Computed values

Compound; Space group; Functional; Result
PbAlAtO6; P312; r2SCAN shifted to the HSE06 gap; "index of refraction at 589 nm for light polarized perpendicular to the c-axis 2.71; RI at 589 nm (along c) 2.43"
triclinic C₈H₉FN₆O; P-1; r2SCAN+rVV10 shifted to the HSE06 gap; "principal refractive index at 589 nm (25° from b) 1.51; principal refractive index at 589 nm (22° from a) 1.94; refractive index (589 nm, 8° from c) 2.02"